Task: estimate the PBEsol result for Li3N (space group Pm-3m).
Answer: unit cell dimension a 3.856 angstrom, ρ 1.009 g/cc, mean distance to the closest neighbouring atom 1.928 angstrom, shortest Li–neighbor distance in the first coordination shell 1.928 angstrom and longest Li bond length in the first coordination shell 1.928 angstrom
When Li3N (P6/mmm) is measured, the density is 1.27 g/cm³.

Task: estimate the HSE06 result for chalcopyrite copper gallium disulfide.
Answer: unit cell dimension a 5.365 angstrom, lattice constant c 10.53 angstrom, ρ 4.324 g/cc and mean distance to the closest neighbouring atom 2.301 angstrom
Experiment gives CuGaS2 (I-42d) a = 5.36, c = 10.49 Å (chalcopyrite, 298 K) and a density of 4.4 g/cm³ (gallite, calculated from crystal cell).

Q: What does HSE06 give for AgScGeO4 (space group I-4)?
A: The unit cell dimension a is 5.280 angstrom, the lattice constant c is 8.315 angstrom, the ρ is 4.147 g/cc and the mean distance to the closest neighbouring atom is 1.878 angstrom.

Q: What does rVV10 give for MgSnZn2O4 (space group Pmm2, no. 25)?
A: The unit cell dimension a is 3.438 angstrom, the unit-cell edge length b is 7.206 angstrom, the lattice constant c is 4.635 angstrom, the ρ is 4.885 g/cc and the mean distance to the closest neighbouring atom is 2.028 angstrom.